[RPBE//r2SCAN+rVV10] partially Cl-substituted Si(110):H (one H per top Si atom, 7.2 H nm⁻² exchanged for Cl), removal of one surface atom as SiCl4(g), 1.25 nm² cell (remark: not checked against measurements; an upper bound): energy cost of removal at the easiest site found, with any ligands abstracted from the surface = 2.01 eV
[r2SCAN+rVV10] initially bare Si0.5Ge0.5(100), with buckled dimers (p(2×2)), after adsorbing 6.5 HF per nm², removal of one surface atom as SiF3(g), 1.23 nm² cell (remark: not checked against measurements; a rebuilt layer, which a real surface needn't reach; an upper bound; one random arrangement of the alloy): energy cost of removal at the easiest site found, with any ligands abstracted from the surface = 2.74 eV
[r2SCAN+rVV10] initially bare Ge(100), with buckled dimers (p(2×2)), after adsorbing 4.7 HCl per nm², removal of one surface atom as GeCl2(g), 1.28 nm² cell (remark: not checked against measurements; a rebuilt layer, which a real surface needn't reach; an upper bound): energy cost of removal at the easiest site found, with any ligands abstracted from the surface = 2.49 eV